According to HSE06//r2SCAN+rVV10, the reaction O(surface) + 2 HF(g) → 2 F(surface) + H2O(g) on initially bare amorphous HfO2, after replacing 10.0 O per nm² by 2 F each (1.20 nm² cell) (remark: not checked against measurements; a rebuilt layer, which a real surface needn't reach; one patch of a glass that a learned potential made; the slab may be too thin) has a mean reaction energy between zero coverage and this coverage of -1.55 eV and a mean reaction energy between 7.5 nm⁻² and this coverage of -1.12 eV.
At the HSE06//r2SCAN+rVV10 level, the reaction HBr(g) → HBr(surface, split or whole) on pristine monoclinic ZrO₂(1̄11) slab after adding 6.8 HBr per nm² as adsorbate (periodic surface cell, 1.33 nm² in area) (remark: not checked against measurements; a rebuilt layer, which a real surface needn't reach) shows a mean reaction energy between zero coverage and this coverage of -1.13 eV and a mean reaction energy between 5.3 nm⁻² and this coverage of -0.22 eV.
According to rev-vdW-DF2//r2SCAN+rVV10, the reaction H2S(g) → S(surface) + H2(g) on initially bare Ni(111), after adsorbing 14.4 S per nm² (0.62 nm² cell) (remark: r2SCAN+rVV10 missed its lab check; a rebuilt layer, which a real surface needn't reach; its electronic state is in doubt) has a mean reaction energy between zero coverage and this coverage of -1.24 eV.
According to RPBE//r2SCAN+rVV10, the reaction H2S(g) → S(surface) + H2(g) on Cu(110) + 5.6 S/nm² (adsorbed on the bare surface) (periodic surface cell, 0.72 nm² in area) (remark: r2SCAN+rVV10 missed its lab check) has a mean reaction energy between zero coverage and this coverage of -1.15 eV.
At the (RPA+rSE)@PBEsol//r2SCAN+rVV10 level, the reaction O(surface) + 2 HF(g) → 2 F(surface) + H2O(g) on initially bare amorphous Al₂O₃ slab with 7.2 O/nm² removed and 2 F added in place of each (periodic surface cell, 1.11 nm² in area) (remark: not checked against measurements; a rebuilt layer, which a real surface needn't reach; one patch of a glass that a learned potential made; the slab may be too thin) shows a mean reaction energy between zero coverage and this coverage of -1.95 eV.
According to r2SCAN+rVV10, the reaction HBr(g) → Br(surface) + 1/2 H2(g) on NiAl(110) surface carrying 8.7 adsorbed bromine atoms per nm², with no adsorbates beforehand (periodic surface cell, 0.92 nm² in area) (remark: this method missed its lab check) has a mean reaction energy between zero coverage and this coverage of -1.38 eV.
According to RPBE//r2SCAN+rVV10, the reaction 1/2 N2(g) → N(surface) on Mo(100) + 10.1 N/nm² (adsorbed on the bare surface) (periodic surface cell, 0.79 nm² in area) (remark: r2SCAN+rVV10 missed its lab check; a rebuilt layer, which a real surface needn't reach; r2SCAN+rVV10's magnetism here may be an artefact) has a mean reaction energy between zero coverage and this coverage of -1.53 eV and a mean reaction energy between 7.6 nm⁻² and this coverage of -1.26 eV.
At the rev-vdW-DF2//r2SCAN+rVV10 level, the reaction Cl(surface) + 1/2 F2(g) → F(surface) + 1/2 Cl2(g) on Cl-terminated Si(111) (one Cl per top Si atom) with 0.9 Cl per nm² replaced by F (periodic surface cell, 1.15 nm² in area) (remark: r2SCAN+rVV10 missed its lab check on metals) shows a mean reaction energy between zero coverage and this coverage of -1.99 eV.